{"formula": "CuAg", "sg": "P-6m2", "case": "on the lattice of PdAg", "xc": "r²SCAN", "electron-phonon resistivity at 300 K [μΩ·cm]": 7.1}
{"formula": "Ba4SbI4Cl", "sg": "Immm", "xc": "PBEsol", "transverse acoustic velocity vT in polycrystalline form [km/s]": 1.402, "Debye temperature derived from elastic moduli [K]": 132.3}
{"formula": "CuMgBa", "sg": "P-6m2, No. 187", "xc": "HSE06", "formation energy [eV per atom]": 0.02}
{"formula": "MgZn5Se6", "sg": "P3m1", "case": "on the lattice of MgZn5S6", "xc": "GW (G0W0@HSE06)", "computed min. direct gap [eV]": 3.714}
{"formula": "Na2In3Cl5", "sg": "C2/m", "xc": "r2SCAN+SOC", "formation energy [eV per atom]": -1.37}
{"formula": "rock-salt baria", "sg": "Fm-3m, No. 225", "xc": "SevenNet-l3i5 (machine-learned potential)", "average volume per atom [Å³ per atom]": 22.1}
{"formula": "Rb2ZrCl4Br2", "sg": "I4/m", "xc": "PBEsol", "G_VRH [GPa]": 4.64, "isotropic Young's modulus in the Voigt–Reuss–Hill (VRH) scheme [GPa]": 11.99, "C11 [GPa]": 18.17, "C12 [GPa]": 4.52, "C13 [GPa]": 6.69}
{"formula": "YWN3", "sg": "R3c", "case": "-2% uniaxial strain along [11-20]", "xc": "r²SCAN", "unit-cell edge length a [Å]": 5.571, "c-axis length [Å]": 13.85, "mass density [g/cc]": 8.574, "average nearest-neighbor distance ⟨dNN⟩ [Å]": 1.956, "distance from tungsten to the closest atom in its first coordination shell [Å]": 1.837, "longest W–X distance (X = first-shell neighbor) [Å]": 1.899}
{"formula": "rock-salt barium monoselenide", "experiment": "band gap 3.42 eV (NaCl structure, 2 K, indirect, X-Gamma)", "xc": "TPSSh", "computed band gap [eV]": 2.67}
{"formula": "Sr4Ag2N", "sg": "I4/mmm", "xc": "PBEsol", "C33 [GPa]": 55.63, "C44 [GPa]": 9.41, "Poisson's ratio (Hill)": 0.303, "polycrystalline longitudinal elastic wave velocity vl [km/s]": 3.417, "transverse acoustic velocity vT in polycrystalline form [km/s]": 1.816, "Debye temperature derived from elastic moduli [K]": 195.1}
{"formula": "Zn2Cd3STe4", "sg": "Cm, No. 8", "case": "-2.4% equibiaxial strain in (010)", "xc": "Stillinger-Weber (force field)", "minimum optical phonon frequency ω_min at the Γ point (imaginary modes negative) [cm-1]": 58.33}
{"formula": "hexagonal La2O3", "sg": "P-3m1", "case": "-3% uniaxial strain along [11-20]", "experiment": "unstrained La2O3 (P-3m1): static permittivity 30 (approximate)", "xc": "PBEsol", "static dielectric constant ε0": 26.0}